{"formula": "TiIrO4", "sg": "P21/c, #14", "case": "(010) slab, 9.7 Å slab", "xc": "GGA-PBEsol", "surface energy γ [J/m2]": 1.49}
{"formula": "HfZrBr3Cl5", "sg": "P1, #1", "xc": "PBE+D3(BJ)", "atomic volume [Å³ per atom]": 29.5}